Calculated properties

| crystal | functional | result |
|---|---|---|
| Fm-3m MgO(100) on F-43m TiNiSn(100) | r²SCAN+rVV10 | work of separation 0.929 J/m²; shortest distance across 1.94 Å; interface dipole -1.11 eV |
| cubic TaN(100)/hexagonal C(0001) interface, fit 2 | r²SCAN+rVV10 | work of separation 0.631 J/m²; shortest distance across 2.97 Å; contact potential -1.19 eV |